Calculated properties

orthorhombic AlBAsSb (#25), under biaxial strain of +0.5% in the (001) plane | PET-MAD-S 1.6 (machine-learned potential) | volume 21 Å³/atom
tetragonal AuTa8 (#139) | r²SCAN (remark: without LO-TO splitting) | top optical phonon 182 cm-1
monoclinic CaGeBr4 (#12) | HSE | calculated smallest direct gap 3.580 eV
tetragonal RuW2Ti3 (#123) | SOGGA11 | density of states within about 0.2 eV of the Fermi level 1.177 states/eV per atom
orthorhombic Au2Tl2Se3S (#38), uniaxial strain ∥ [010]: +2.4% | HSE (remark: doubtful) | calculated smallest direct gap 1.245 eV
tetragonal AuBO2 (#122) | RPA@r²SCAN | energy of formation -1.2 eV/atom
rhombohedral Ga2In5As3P4 (#160) | LC-ωPBE | calculated smallest direct gap 5.135 eV
tetragonal CaC4O4 (#141) | HSE | calculated band gap 5.4 eV
monoclinic W2SrO6 (#12), biaxially strained by -1.5% in the (001) plane, cell otherwise fixed | GGA-PBEsol | mean in-plane stress, positive in tension -5.499 GPa
SrGe2Te3 (P-3m1) | HSE (remark: without LO-TO splitting) | top optical phonon 164 cm-1
NaLiSrBr4 (Cm), at 3 GPa | PET-OMAD-S (machine-learned potential) | lowest optical phonon at the zone centre (negative if imaginary) 41.86 cm⁻¹
monoclinic CdPdPt (#12) | GGA-PBEsol (remark: without LO-TO splitting) | top optical phonon 198 cm-1
orthorhombic CdZnAt4 (#17) | r²SCAN | volume 44 Å³/atom
zinc-blende GaN (F-43m) | PET-OMat-S (machine-learned potential) | mean lattice thermal conductivity at 300 K 194.3 W/(m K) | mean lattice thermal conductivity at 300 K with a single isotope of each element 277.6 W/(m K); vs measured: GaN (phase not stated): thermal conductivity 2.1 W/(cm K) (298 K, high-quality single crystal)
monoclinic Pb5CdSe6 (#12) | r²SCAN | lattice constant a 7.485 Å | lattice constant b 12.90 Å | lattice constant c 7.491 Å | density 7.904 g/cm³ | mean distance to the nearest neighbour 2.955 Å | β of the conventional cell 109.6 °
hexagonal AgSrP (#187) | GGA-PBEsol | elastic Debye temperature 298.4 K
orthorhombic ScGe2 (#63), uniaxial strain ∥ [001]: +2.4% | DFT-LDA | volume 17 Å³/atom
tetragonal Cu2Ta3 (#139) | vdW-DF2 | density of states within about 0.2 eV of the Fermi level 0.589 states/eV per atom
orthorhombic Zr3SiSe (#63), under biaxial strain of +1.6% in the (001) plane | rSCAN | density of states within about 0.2 eV of the Fermi level 0.553 states/eV per atom
CoSn2I6 (C2/m) | r²SCAN+rVV10 (remark: without LO-TO splitting) | top optical phonon 157 cm-1
Zr4MgSiC2 (P-6m2) | SevenNet-0 (machine-learned potential) (remark: without LO-TO splitting) | top optical phonon 488 cm-1
trigonal TiSi4C5 (#156) | r²SCAN+D3(BJ) (remark: without LO-TO splitting) | top optical phonon 910 cm-1
anatase-type ZrO2, under an applied pressure of 4 GPa | HSE | calculated band gap 5.6 eV; vs measured: ZrO2 (phase not stated): band gap 5.8 eV (gate oxide)
rhombohedral MgRbAs3O6 (#146) | r²SCAN | static permittivity 7